DFT results

Compound; System; Functional; Remark; Result
amorphous InGaZnO4 of low density (4.75 g/cm³); O atom (bonded to 1 In, 1 Ga and 1 Zn at 1.85 to 2.11 Å), defect-free, quenched sample 2; HSE06 on r2SCAN geometries; "such values missed their lab check; a learned potential made the glass"; oxygen-17 quadrupolar coupling C_Q 5.41 MHz
a-InGaZnO (In:Ga:Zn = 3:1:2); "O atom (bonded to 2 In and 1 Ga; 3.18 Å from the defect) at an O vacancy (charge +2; the missing O was bonded to 2 In and 1 Ga; nearest metals In at 2.3 Å, In at 2.4 Å, Ga at 2.6 Å, Zn at 3.4 Å and Ga at 3.5 Å)"; r2SCAN; "such values missed their lab check; a learned potential made the glass"; "oxygen-17 quadrupolar coupling C_Q 5.10 MHz; quadrupolar asymmetry parameter ηQ 0.34"